First-principles data

scandium trialuminide (Al3Sc) (Pm-3m) (L1_2 structure, equibiaxial tension in the (100) plane with equal in-plane strains, free along the normal) was studied in r2SCAN, where its true stress averaged over the two in-plane directions at ε_biax = 0.8% equals 1.77 GPa, its true stress averaged over the two in-plane directions at ε_biax = 2% equals 4.15 GPa, its true stress averaged over the two in-plane directions at ε_biax = 4% equals 7.43 GPa, its true stress averaged over the two in-plane directions at ε_biax = 6% equals 9.88 GPa and its true stress averaged over the two in-plane directions at ε_biax = 8% equals 11.6 GPa.